DFT results

[DD-RSH-CAM] chalcopyrite ZnSnP2 in I-42d, interstitial H: charge-state transition level (+1/−1) referenced to the VBM = 1.19 eV, charge-state transition level (+1/−1) under the CBM = 0.56 eV
[PBE0] monoclinic ZrO2, Mg-on-Zr substitution neighboring a Ta-on-Zr substitution (Mg_Zr–Ta_Zr): charge-state transition level (−1/−2) referenced to the VBM = 5.36 eV
[DFT-HSE06] c-In2O3, Hf-on-In substitution (Hf_In), crystallographic site 24d, x/a = 0.28, y/b = 0, z/c = 0.25 (remark: further charges may be stable): charge-state transition level (+1/0) referenced to the VBM = 2.57 eV, charge-state transition level (+1/0) under the CBM = 0.03 eV
[r2SCAN with HSE06 band edges] fergusonite LuNbO4 in C2/c, Zr on Lu's site (remark: further charges may be stable): charge-state transition level (+1/0) referenced to the VBM = 4.24 eV, charge-state transition level (+1/0) under the CBM = 0.99 eV
[r2SCAN with HSE06 band edges] PbTi3O7 in P2_1/m, Mn-on-Ti substitution (Mn_Ti), 2e site (0.55, 0.25, 0.9): charge-state transition level (0/−1) referenced to the VBM = 1.82 eV, charge-state transition level (0/−1) under the CBM = 1.50 eV, charge-state transition level (−1/−2) referenced to the VBM = 2.50 eV, charge-state transition level (−1/−2) under the CBM = 0.82 eV
[DD-RSH-CAM] RbTmO2 in R-3m, interstitial H atom (H_i) (remark: 4f levels left out): charge-state transition level (+1/−1) referenced to the VBM = 4.90 eV, charge-state transition level (+1/−1) under the CBM = 1.90 eV
[DFT-r2SCAN] C in Fd-3m, Si on C's site next to a vacancy of C: charge-state transition level (+1/0) referenced to the VBM = -0.03 eV, charge-state transition level (0/−1) referenced to the VBM = 1.06 eV, charge-state transition level (−1/−2) referenced to the VBM = 1.90 eV
[DFT-HSE06] Sr2(CN2)Cl2 in C2/m, N interstitial (N_i): charge-state transition level (+1/0) referenced to the VBM = 3.01 eV, charge-state transition level (+1/0) under the CBM = 2.45 eV, charge-state transition level (0/−1) referenced to the VBM = 3.09 eV, charge-state transition level (0/−1) under the CBM = 2.38 eV, charge-state transition level (−1/−2) referenced to the VBM = 4.13 eV, charge-state transition level (−1/−2) under the CBM = 1.34 eV